First-principles data

Formula, Symmetry, System, Method, Result
SrSbBiO6, P312, under uniaxial strain of -1.5% in the [11-20] direction, PET-OMat-S (machine-learned potential), strain energy per atom 1.402 meV atom⁻¹; uniaxial stress (tension positive) -1.840 GPa
SrNbNO2, P4mm, "+3% shear, axes [100] and [001]", PET-OMAD-S (machine-learned potential), strain energy per atom 2.781 meV atom⁻¹; shear stress 2.124 GPa
CuInGeS4, I-4, +1% equibiaxial strain in (100), DFT (PBEsol), strain energy per atom 0.869 meV atom⁻¹; mean in-plane stress σ∥ (positive = tensile) 0.633 GPa
KRb3Pd2H4, Amm2, under uniaxial strain of -1.6% in the [010] direction, DFT (r2SCAN), strain energy per atom 0.668 meV atom⁻¹; uniaxial stress (tension positive) -0.594 GPa
Heusler Co2MnGa, Fm-3m, -0.8% uniaxial strain along [110], MACE-MPA-0 (machine-learned potential), strain energy per atom 0.573 meV atom⁻¹; uniaxial stress (tension positive) -1.922 GPa
cubic KTaO3, -, "+1.5% [110] uniaxial strain, lateral dimensions fixed", DFT (PBEsol), strain energy per atom 2.942 meV atom⁻¹; uniaxial stress (tension positive) 5.277 GPa
MgTe, F-43m, +1.6% biaxial strain in the (001) plane, MACE-MPA-0+D3(BJ) (machine-learned potential), strain energy per atom 1.579 meV atom⁻¹; mean in-plane stress σ∥ (positive = tensile) 0.465 GPa
rhombohedral beta-CuCNS, -, under uniaxial strain of +2% in the [11-20] direction, r2SCAN+D4, strain energy per atom 0.776 meV atom⁻¹; uniaxial stress (tension positive) 0.745 GPa
Al3N2P, P3m1, +1.5% shear strain between [0001] and [11-20], SevenNet-0 (machine-learned potential), strain energy per atom 0.443 meV atom⁻¹; shear stress 0.721 GPa
NbMo2Si6, C222, -2% equibiaxial strain in (001), SevenNet-0 (machine-learned potential), strain energy per atom 7.599 meV atom⁻¹; mean in-plane stress σ∥ (positive = tensile) -4.368 GPa
NaAgLiSb, P6_3mc, +1% equibiaxial strain in (0001), WC, strain energy per atom 1.254 meV atom⁻¹; mean in-plane stress σ∥ (positive = tensile) 0.899 GPa
3R-WS2, R3m, +0.5% uniaxial strain along [11-20], PET-OMat-S+D3(BJ) (machine-learned potential), strain energy per atom 0.272 meV atom⁻¹; uniaxial stress (tension positive) 1.029 GPa